First-principles data

r2SCAN+rVV10 predicts that P-43m Cu3TaSe4 (110) with a F-43m AlAs (110) overlayer has a W_sep of 0.83 J/m^2, a shortest distance across the interface of 2.31 angstrom and an interface dipole of 0.44 eV.
r2SCAN+rVV10 predicts that Fm-3m NiSi2 (110) with a P6_3/mmc Ta2GaC (0001) overlayer has a W_sep of 4.38 J/m^2, a shortest distance across the interface of 2.52 angstrom and a Φ(Ta2GaC) − Φ(NiSi2) of 0.41 eV.